Within GGA-PBEsol, IrPt₄ (I4/m) is found to have a formation energy of 0.05 eV per atom.

BaRu₂GeP (I4mm) was studied in HSE, where its lowest optical phonon at the zone centre (negative if imaginary) equals 92.77 cm⁻¹.

cesium peroxide (CsO) (Cmce) (+0.75% [010] uniaxial strain) was studied in GAM, where its energy relative to the unstrained cell equals 0.079 meV/atom and its uniaxial stress, positive in tension equals 0.211 GPa.

Within PET-OMat-S (machine-learned potential), Sr₂Ag₈ZnHg (P-6m2) is found to have a formation energy of -0.20 eV per atom.

RuIr2Cu (P4/mmm) was studied in GGA-PBEsol, where its resistivity at 300 K equals 9.6 μΩ cm.

Na₃HF₂ (Immm) (+0.8% [001] uniaxial strain) was studied in LDA, where its computed band gap equals 4.28 eV.

Within GGA-PBEsol, RbOsF₆ (R-3m) is found to have a volume of 16.9 Å³ per atom.

La2CuAgPt4Zn4 (P2/m) was studied in r²SCAN+SOC, where its volume equals 17.9 Å³ per atom.

MnNiAl (P4/nmm) was studied in rMS-RPBEl, where its volume equals 11.4 Å³ per atom.

MgGa2SiN4 (Pmm2) was studied in GGA-PBEsol, where its lowest optical phonon at the zone centre (negative if imaginary) equals 143.7 cm⁻¹, its mean lattice thermal conductivity at 300 K equals 57.88 W/(m K) and its mean lattice thermal conductivity at 300 K with a single isotope of each element equals 61.41 W/(m K).

Within HSE, In₃As₂ (P-3m1) is found to have a computed band gap of 0.00 eV.

Within rev-vdW-DF2, CdAgBi (P6₃mc) is found to have an elastic constant C33 of 64.18 GPa, an elastic constant C44 of 12.11 GPa and a Poisson's ratio (Hill average) of 0.444.

Within GGA-PBEsol, MgLuAlO₄ (Imma) (-1% [010] uniaxial strain) is found to have a volume of 11.4 Å³ per atom.

Within AM05, TaRuPtCu (Pmmm) is found to have a volume of 14.1 Å³ per atom.

CuMgAs (P6₃mc) was studied in LDA, where its density of states within about 0.2 eV of the Fermi level equals 0.092 states/eV per atom.

Within GGA-PBEsol, YRuIr (Imma) (+1.5% biaxial strain in the (001) plane) (remark: without LO-TO splitting) is found to have a highest zone-center phonon frequency of 238 cm⁻¹.

Within r²SCAN, ordered AlP₀.₈As₀.₂ (Imm2) is found to have a computed smallest direct gap of 1.776 eV.

MgRuAs (P-62m) was studied in SCAN, where its density of states within about 0.2 eV of the Fermi level equals 0.375 states/eV per atom.

Ta₂PtTi₃ (R-3m) was studied in GGA-PBEsol, where its formation energy equals -0.34 eV per atom.

Within GGA-PBEsol, CaAgGa2Ge (I4mm) is found to have a lowest optical phonon at the zone centre (negative if imaginary) of 69.23 cm⁻¹, a resistivity from phonons at 300 K (in the basal plane) of 13.25 μΩ cm, a resistivity from phonons at 300 K (along c) of 82.64 μΩ cm, an electron-phonon coupling constant λ of 0.374 and an electrons' mean free path at 300 K of 11.62 nm.

IrRh₂Zn (I4/mmm) was studied in GGA-PBEsol, where its resistivity times mean free path, ρλ (mean over directions) equals 9.929 10⁻¹⁶ Ω m², its resistivity times mean free path, ρλ (in the basal plane) equals 9.270 10⁻¹⁶ Ω m², its resistivity times mean free path, ρλ (along c) equals 11.58 10⁻¹⁶ Ω m², its Poisson's ratio (Hill average) equals 0.307, its longitudinal speed of sound in a polycrystal equals 5.462 km/s and its transverse speed of sound in a polycrystal equals 2.883 km/s.

Within GGA-PBEsol, IrCu3 (I4/mmm) is found to have a computed band gap of 0.00 eV.

indium vanadate (InVO₄) (Cmcm) was studied in PET-OMAD-S+D3(BJ) (machine-learned potential), where its mean lattice thermal conductivity at 300 K equals 10.37 W/(m K) and its mean lattice thermal conductivity at 300 K with a single isotope of each element equals 10.38 W/(m K).

Mo₂PtPd₃ (Pmm2) was studied in optB88-vdW, where its formation energy equals -0.19 eV per atom.

Within AM05, LiO₈ (C2) is found to have a volume of 10.8 Å³ per atom.

ScReNi₄ (F-43m) was studied in r²SCAN+rVV10, where its volume equals 12.5 Å³ per atom.

Within GGA-PBEsol, Al₂In₂GaN₅ (R-3m) is found to have a hole mass (harmonic mean over directions) of 0.662 m_e, a shear modulus (Hill average) of 132.1 GPa, a Young's modulus (Hill average) of 329.4 GPa, an elastic constant C11 of 415.4 GPa and an elastic constant C12 of 135.5 GPa.

La₂Sc₃P₄As (Imm2) was studied in CHGNet 0.3.0 (machine-learned potential) (remark: without LO-TO splitting), where its highest zone-center phonon frequency equals 256 cm⁻¹.

Within EAM (force field), PtCo₂Al (I-4m2) is found to have a bulk modulus of 176 GPa.

TiFeTe (F-43m) was studied in GGA-PBEsol, where its volume equals 16.5 Å³ per atom.

PdCu₂Al₃ (P4/mmm) was studied in GGA-PBEsol, where its formation energy equals -0.44 eV per atom.

Within GGA-PBEsol, TaGaAs (P4/nmm) is found to have a formation energy of -0.39 eV per atom.